Computed values

- InMg₄LiSi in P4/mmm, no. 123: the RPA on formation and cohesion (on r2SCAN's orbitals) (remark: from fcc In) formation energy by the RPA -0.15 eV per atom
- MoV₃N₄ in P4̄m2, no. 115: the RPA on formation and cohesion (on r2SCAN's orbitals) formation energy by the RPA -0.76 eV per atom
- Cu3ZnS8 in R-3: the RPA on formation and cohesion (on r2SCAN's orbitals) formation energy by the RPA -0.25 eV per atom, cohesive energy by the RPA 2.98 eV per atom
- PdBa in Cmcm, no. 63: the RPA on formation and cohesion (on r2SCAN's orbitals) formation energy by the RPA -0.58 eV per atom, cohesive energy by the RPA 3.26 eV per atom
- Bi₂Pd in I4/mcm, no. 140: the RPA on formation and cohesion (on r2SCAN's orbitals) formation energy by the RPA -0.22 eV per atom, cohesive energy by the RPA 3.09 eV per atom
- IrNa₃B in P4/nmm, no. 129: the RPA on formation and cohesion (on r2SCAN's orbitals) formation energy by the RPA -0.09 eV per atom, cohesive energy by the RPA 3.26 eV per atom